r2SCAN ΔSCF on r2SCAN+rVV10 geometries gives a surface Mg atom (bonded to 5 O, and to N of the adsorbate; 0.1 Å above the adsorbate-free surface's top heavy atom; Mg-O 2.03 to 2.31 Å, Mg-adsorbate N 2.45 Å) beside intact adsorbed W(NtBu)2(NMe2)2 on clean MgO(100) surface (coverage 0.57 per nm²) (remark: its lab check passed, but had no case like this; its calibration, in a metal, may not carry over) a Mg 2p3/2 core-level binding energy (CLBE, from the surface's pre-adsorption vacuum level, aligned to one measured peak) of 53.77 eV.